DFT results

Formula; Space group; System; Theory; Remark; Result
hydroxylated m-HfO2(-111) (2.3 terminal OH, 2.3 bridging OH and 2.3 H2O nm⁻²); -; reaction O-H* + HfCl4 → O-HfCl3* + HCl (first ligand exchange), in-plane supercell area of 1.31 nm²; HSE06-D3(BJ)//r2SCAN+rVV10; "not checked against measurements; includes a rearrangement of the surface; other bonds change too"; initial-state adsorption energy ΔE_ads (negative if energetically favourable) -3.00 eV
vacuum-separated Hf0.5Zr0.5O2 (001) slab containing 6 cation layers and constructed from the monoclinic structure (space group P21/c); -; Hf and Zr in alternate planes, 2×1 cell, bare, doped with 1 Ti for Hf per 53 Å² cell, dopants in the second cation layer at the face with the lower vacuum level before doping; r2SCAN+rVV10; this method missed its lab check; segregation energy, E(Ti at this site) − E(Ti at film center) -0.090 eV per Ti
P42/nmc HfO2 containing 3.12 cation% Ca, compensating O vacancies on 1.56% and further uncompensated O vacancies on 1.56% of the O sites; -; zero external stress, random alloy modelled by one Hf31CaO62 SQS; PBEsol; "the same calculation in r2SCAN+rVV10 missed its lab check; the tetragonal cell is distorted, and is tetragonal only on average"; "average low-frequency dielectric constant at constant strain 35.5; minimum principal static dielectric constant (clamped, constant strain) 23.2; intermediate principal static κ at fixed strain 39.7; largest principal static εr at constant strain 43.6"
tetragonal ruthenium oxide; P4_2/mnm, #136; sulfur trapped by the oxygen vacancy, S coordinated by 3 Ru and 1 O; r²SCAN; "run without spin, though r2SCAN would give the crystal moments; rough, from a coarse k-mesh"; defect relaxation volume 9.6 Å^3
elementary step CH3OH* ⟶ CH3O* + H* on a Ru(10-15) surface precovered with 2,3-dimethylbutadiene at 1.2 nm⁻²; -; 1.69 nm² cell, dmbd: 2,3-dimethylbutadiene; harmonic transition-state theory on r2SCAN+rVV10//rev-vdW-DF2; the same calculation in rev-vdW-DF2 missed its lab check on clean surfaces' barriers; "log10 k_fwd (s⁻¹) at 200 °C 9.4; log10 k_fwd (s⁻¹) at 300 °C 10.0; log10 k_fwd (s⁻¹) at 400 °C 10.4; log10 of the backward rate constant in site⁻¹ s⁻¹ at 300 °C and unit coverages 0.2"
cubic boron nitride; F-43m, #216; carbon-vacancy pair (CB–VB), charge -1, spin 1/2, about Cs symmetry, nucleus: B with 4 N at 1.52 to 1.59 Å, 1.52 Å from the atom with the most spin, mean of 2 alike; HSE06; in a test radical the isotropic part was over 25% off the all-electron value; "isotropic ¹¹B hyperfine coupling constant -18.6 MHz; A_dip(¹¹B) (A∥ = A_iso + 2A_dip) 3.02 MHz"
[Zr(C3H3O4)(OH)(H2O)4]2+ in water; -; "pentagonal bipyramidal, singlet, ligand bound by 2 carboxyl O, protonated at carboxyl O; ligand, in any protonation state: malonate"; ωB97M-V/SMD//B3LYP-D4 with no outer waters; -; "IAO-derived charge on the zirconium atom 1.78 e; malonate group charge from IAO analysis -0.36 e; partial charge on the hydroxide ligand from intrinsic atomic orbital analysis -0.29 e; mean net charge per inner-sphere water molecule in the intrinsic atomic orbital basis 0.22 e; intrinsic atomic orbital (IAO) charge of the most positive hydrogen 0.451 e"
Ga_i near the amorphous SiO2/amorphous InGaZnO4 interface, model 2; -; 0.5 Å into the amorphous InGaZnO4 from interface 2, bonded to 5 O at charge +3, bonded to 1 In + 3 O at charge +1, Fermi level at the VBM of amorphous InGaZnO4, against α-Ga; HISS; "one site in one model; includes a wider rearrangement of the stack; the defect moves or rebonds away from this site; its depth differs with its charge; a hybrid's energy for a metal is a doubtful reference; not checked against measurements"; formation energy for a defect charge of +3 -10.00 eV